Simulation summary

formula; space group; method; remark; enthalpy of mixing ΔH_mix from the C2/m end members Ba3CoC4 and Ba3FeC4 [meV/atom]
Ba6FeCoC8; P-1; HSE06; doubtful: it includes the strain energy of another functional's geometry; -22.45